Calculated properties

Crystal & Symmetry & Method & Remark & Energy of formation [eV/atom] \\
\hline
rhombohedral BaNi$_2$Si & R3m & MACE-MPA-0 (machine-learned potential) & - & -0.36 \\
orthorhombic V$_3$Mo$_3$Ge$_2$ & Pmm2 & DFT (r2SCAN) & - & -0.33 \\
trigonal ZrNb$_5$C$_4$ & P3m1 & SCAN & doubtful: it includes the strain energy of another functional's geometry & -0.49 \\
rhombohedral Cd$_3$Al$_2$O$_6$ & R3m & DFT (LDA) & doubtful: it includes the strain energy of another functional's geometry & -1.93 \\